DFT results

According to r²SCAN, FeCoB2 (space group P21/m) (remark: metallic, and in good metals electrons carry most of the heat) has a bulk over shear modulus of 1.72, a longitudinal sound speed of 8.16 km/s, a transverse sound speed of 4.67 km/s, a mean sound speed of 5.19 km/s, a Debye temperature of 778 K and a minimum lattice thermal conductivity of 2.5 W/(m K).